Simulation summary

Task: estimate the PBE+D3(BJ) result for a neutral H interstitial in W2SSe3 (space group P3m1) (24-atom cell, from the pure elements).
Answer: formation energy 1.04 eV

Q: What does LDA give for a neutral interstitial H atom in IrRu (space group P6̄m2) (36-atom cell, Ir-rich) (remark: doubtful: it includes the strain energy of another functional's geometry)?
A: The formation energy is 0.22 eV.

Q: What does r2SCAN give for a neutral interstitial H atom in Ti₂CN (space group Pmmn) (32-atom cell, from the pure elements)?
A: The formation energy is 1.57 eV.

Q: What does SevenNet-l3i5 (machine-learned potential) give for a neutral missing Mg atom (site 3 of 4) in ZnMgO₂ (space group Cm) (32-atom cell, from the pure elements)?
A: The formation energy is 7.85 eV.

Q: What does PET-OMat-S (machine-learned potential) give for a neutral N vacancy (next to 1 Al and 3 Sc) in ScAl2N3 (space group P3m1) (24-atom cell, from the pure elements)?
A: The formation energy is 3.69 eV.

Q: What does MACE-MPA-0 (machine-learned potential) give for a neutral O self-interstitial in AlInO₃ (space group R32) (40-atom cell, from the pure elements)?
A: The formation energy is 1.72 eV.

Task: estimate the PBE+D3(BJ) result for a neutral O interstitial in ZrSnS2Se2 (space group Pm) (24-atom cell, from the pure elements).
Answer: formation energy -2.02 eV

Task: estimate the WC result for a neutral missing O atom (site 2 of 2) in AlGaIn₂O₆ (space group R3) (40-atom cell, from the pure elements) (remark: doubtful: it includes the strain energy of another functional's geometry).
Answer: formation energy 4.57 eV

Task: estimate the PBE result for a neutral missing Sb atom in magnesium antimonide (space group P3̄m1) (30-atom cell, Sb-rich).
Answer: formation energy 2.37 eV

Q: What does PBEsol give for a neutral missing Si atom (site 2 of 4) in CSi₄ (space group C2/m) (30-atom cell, Si-rich)?
A: The formation energy is 0.77 eV.

Q: What does PBEsol give for a neutral missing O atom (next to 3 La, 6 O and 3 Y) in LuY₂LaO₆ (space group P3m1) (30-atom cell, from the pure elements)?
A: The formation energy is 6.43 eV.

Q: What does PBEsol give for a neutral Al self-interstitial in AlScN₂ (space group P3m1) (36-atom cell, from the pure elements)?
A: The formation energy is 5.20 eV.

Q: What does PET-OMat-S (machine-learned potential) give for a neutral missing In atom in In₂Sc₃N₅ (space group R3̄m) (30-atom cell, from the pure elements)?
A: The formation energy is 4.38 eV.

Task: estimate the MACE-MPA-0+D3(BJ) (machine-learned potential) result for a neutral Ta-on-Al antisite in alumotantite (aluminum tantalate) (48-atom cell, from the pure elements).
Answer: formation energy 0.46 eV

Q: What does MACE-MPA-0 (machine-learned potential) give for a neutral missing Ti atom in rhombohedral barium titanate (under +1.2% of biaxial strain in the (0001) plane, 35-atom cell, from the pure elements)?
A: The formation energy is 13.05 eV.

Q: What does MACE-MPA-0 (machine-learned potential) give for a neutral Nb vacancy in TiNbCN (space group R3m) (28-atom cell, from the pure elements)?
A: The formation energy is 3.35 eV.